Simulation summary

We ran rev-vdW-DF2 on the H-transfer step from adsorbed NHNH to the Ir(211) surface, NHNH* → NHN* + H* (remark: this method missed its lab check) and found that its barrier height from the adsorbed reactant to the transition state is 1.18 eV and its apparent activation energy relative to the gas-phase reactant is -1.86 eV.
We ran r²SCAN-D4//PBE0-D3(BJ) on the gas-phase reaction SiMe3(NHiPr) → SiHMe3 + HN=CMe2 (remark: not checked against measurements) and found that its heat of reaction at 298 K (ΔH, negative if exothermic) is 133.6 kJ/mol.